DFT results

At the r2SCAN meta-GGA level, ordered Sn₀.₂₅Si₀.₇₅O₂ in #71 shows a mass density of 5.160 g/cc, an average nearest-neighbor distance ⟨dNN⟩ of 1.799 Å, a unit-cell edge length a of 5.645 Å, a b-axis lattice constant of 6.039 Å, a c-axis lattice parameter of 6.248 Å and a mean interatomic distance between tin and its 6 nearest neighbouring atoms of 1.993 Å. At the GGA-PBEsol level, ordered Mg₀.₂₅Zn₀.₇₅F₂ in #71 shows a mass density of 4.492 g/cc, an average nearest-neighbor distance ⟨dNN⟩ of 2.007 Å, a unit-cell edge length a of 6.238 Å, a b-axis lattice constant of 6.637 Å, a c-axis lattice parameter of 6.650 Å and a mean interatomic distance between zinc and its 6 nearest neighbouring atoms of 2.038 Å.